{"compound": "ferroelectric orthorhombic HfO2(100) with an orthorhombic HfSi(210) overlayer", "method": "r²SCAN+rVV10 with HSE06 band edges", "remark": "this method failed a lab check: a barrier's change between two metals on one substrate", "electron barrier [eV]": 1.83, "hole barrier [eV]": 4.21}
{"compound": "Ta2Ni on SiGe(110)", "method": "r²SCAN with HSE06 band edges", "remark": "this method failed its lab check", "electron barrier [eV]": 0.58, "hole barrier [eV]": 0.45}